Simulation summary

[LAK on r2SCAN geometries] low-density amorphous InGaZnO4 (5.53 g/cm³), Ga atom (neighbours O at 1.84, 1.87 and 1.87 Å; nearest metal Zn at 2.56 Å; 2.09 Å from the defect) with the most spin in its sphere at an O vacancy (charge +1; the missing O was bonded to 2 Ga and 2 Zn; nearest metals Zn at 1.8 Å, Ga at 2.1 Å, Ga at 2.4 Å, Zn at 2.6 Å and Ga at 3.1 Å) (remark: a learned potential made the glass; this form is never the stable one in HSE06): s-projected atomic spin population (PAW sphere) = 0.076 electrons, p-orbital spin population in the atom's PAW sphere = 0.102 electrons, spin-up minus spin-down d occupation in the atom's PAW sphere = 0.012 electrons